With DD-PBE0 on HSE06 geometries, we obtain for a C_{O} center in ferroelectric orthorhombic hafnia (charge +3, spin 1/2, on the O site with 4 Hf at a mean 2.18 Å, about C1 symmetry, nucleus: Hf with 6 O at 2.02 to 2.32 Å and 1 C at 2.25 Å, 2.25 Å from the atom with the most spin) (remark: the electron may be partly the host's own; the isotropic part lacks core polarization) an isotropic ¹⁷⁷Hf hyperfine coupling a of 52.6 MHz and an axial ¹⁷⁷Hf hyperfine coupling b (A∥ = a + 2b) of 11.0 MHz. With r2SCAN on HSE06 geometries, we obtain for an Al_{Hf} center in ordered Hf₀.₅Zr₀.₅O₂ [Pc, monoclinic] (polar orthorhombic phase, Hf and Zr in alternate (001) planes, charge +1, spin 1, about C1 symmetry, nucleus: Hf with 7 O at 2.02 to 2.23 Å, 3.73 Å from the atom with the most spin) (remark: a lower, rearranged state exists; the isotropic part lacks core polarization) an isotropic ¹⁷⁷Hf hyperfine coupling a of -12.1 MHz and an axial ¹⁷⁷Hf hyperfine coupling b (A∥ = a + 2b) of -0.28 MHz. Calculations on a vacancy of Hf in HfSiO4 [I41/amd] (charge -1, spin 1/2, about C1 symmetry, nucleus: Hf with 8 O at 2.10 to 2.26 Å, 4.55 Å from the atom with the most spin) with HSE06 (remark: this charge is never the stable one; the isotropic part lacks core polarization) yield an isotropic ¹⁷⁷Hf hyperfine coupling a of -1.19 MHz and an axial ¹⁷⁷Hf hyperfine coupling b (A∥ = a + 2b) of 0.06 MHz.